First-principles data

According to r²SCAN+rVV10, Ga2Zn2PtGd (space group Cmcm, no. 63) has an elastic shear modulus of 47.9 GPa and an E-modulus of 124 GPa.